{"compound": "Ac3 B2 Ir7", "space_group": "R-3m, no. 166", "method": "r2SCAN", "ΔH_f [eV/atom]": -0.63}
{"compound": "CuAlO2 doped to 10^17.6 cm⁻³ with magnesium, grown at 1100 °C in 10^−0.5 bar of hydrogen with anion and copper shares of 0.6 and 0 respectively, and subsequently annealed at 550 °C", "method": "VASP (PBEsol)", "remark": "hydrogen from H2 or its compound with the anion, whichever gives it the lower chemical potential", "log₁₀ of the concentration of compensating charges in cm⁻³": 15.28, "dopant supersaturation [eV]": -1.34}
{"compound": "F6 Ga1 Mg1 Rb1", "space_group": "F-43m, no. 216", "method": "r2SCAN", "volume [Å³/atom]": 13.5}
{"compound": "Ho3Pt3In3H", "space_group": "P-6", "method": "r2SCAN", "volume [Å³/atom]": 19.4}
{"compound": "O6 S1 Y2", "space_group": "I-42m, no. 121", "method": "r2SCAN", "calculated band gap [eV]": 5.93}
{"compound": "pre-perovskite PbTiO3", "system": "point defect Al_Ti", "method": "r2SCAN, against HSE06's band edges", "ionisation energy of the defect's deepest level with respect to the closer band edge [eV]": 0.84, "donor CTL below the CB minimum [eV]": 3.51, "energy of the defect's acceptor level (E_VBM = 0) [eV]": 0.84}
{"compound": "3C-SiC:VV⁰ [cap: Sn, strain (%): (+1, 0, 0)]", "method": "VASP (PBE, k-mesh)", "zero-phonon transition energy [eV]": 0.9218, "radiative lifetime [ns]": 151, "z component of the Stark dipole [D]": -1.24}
{"compound": "As4 Ni3 Np2", "space_group": "Pm, no. 6", "system": "(001) surface plane", "method": "RPBE", "energy of hydrogen adsorption with the revised Perdew–Burke–Ernzerhof (RPBE) functional [eV]": -0.25}
{"compound": "Eu1 Sb2 Sn2", "space_group": "P-3m1, no. 164", "system": "face: (0 0 1)", "method": "r2SCAN+rVV10, with faces that a learned potential relaxed and DFT didn't", "5 nm particle formation energy from slabs optimized with a machine learning potential rather than DFT [eV/atom]": -0.324}
{"compound": "N2 Nb1 Sr1", "space_group": "R-3m, no. 166", "method": "r2SCAN", "volume [Å³/atom]": 13.3}
{"compound": "Fe1 H6 Sr2", "space_group": "Fm-3m, no. 225", "method": "r2SCAN", "volumetric mass density [g/cm^3]": 3.88, "decomposition energy (negative if stable) [meV atom⁻¹]": -140, "cohesive energy [eV/atom]": 3.05}
{"compound": "As1 O5 Th3", "space_group": "C2/m, no. 12", "method": "r2SCAN+rVV10", "ΔH_f [eV/atom]": -3.73}
{"compound": "Ba1 Cu7 Sc2", "space_group": "R-3m, no. 166", "method": "r2SCAN", "volumetric mass density [g/cm^3]": 5.82, "decomposition energy (negative if stable) [meV atom⁻¹]": 115, "cohesive energy [eV/atom]": 3.82, "D(E_F) [per eV per atom]": 0.50}
{"compound": "δ-YH2", "system": "(331) surface plane", "method": "PBE", "work function [eV]": 2.17}
{"compound": "Li5O2(OH)", "space_group": "Cm", "method": "r2SCAN", "volumetric mass density [g/cm^3]": 1.90, "cohesive energy [eV/atom]": 3.92}
{"compound": "Ba2ZnAsN", "space_group": "P4/mmm", "method": "r2SCAN+rVV10", "ΔH_f [eV/atom]": -0.77}
{"compound": "Ac1 Lu1 Pt1", "space_group": "P4/nmm, no. 129", "method": "r2SCAN+rVV10", "volumetric mass density [g/cm^3]": 11.95, "cohesive energy [eV/atom]": 5.78, "D(E_F) [per eV per atom]": 0.942}
{"compound": "GaSe, doped with 10^17.5 cm⁻³ Be, grown at 900 °C with anion share 1", "method": "Our DFT code (r2SCAN)", "log10 of the hole concentration in cm⁻³": 16.73, "solid solubility as log10(atoms/cm³)": 18.32, "dopant supersaturation [eV]": -0.279}
{"compound": "t-BaSnF4", "method": "r2SCAN", "calculated band gap [eV]": 4.00}
{"compound": "Hg1 O2 Sr1", "space_group": "R-3m, no. 166", "method": "r2SCAN", "volumetric mass density [g/cm^3]": 6.58, "decomposition energy (negative if stable) [meV atom⁻¹]": -161, "cohesive energy [eV/atom]": 3.84}
{"compound": "K4Ca(CN2)3", "space_group": "Im-3m", "method": "DD-RSH-CAM", "calculated band gap [eV]": 6.49}
{"compound": "Ag1 Se1", "space_group": "C2/m, no. 12", "method": "r2SCAN+rVV10", "magnetic moment per atom [μB per atom]": 0.00}
{"compound": "AgAlSeS", "space_group": "P3m1", "method": "r2SCAN+rVV10", "volume [Å³/atom]": 19.6}
{"compound": "AuCu3-type LuGa3", "system": "(211) surface plane", "method": "PBE", "work function [eV]": 3.86}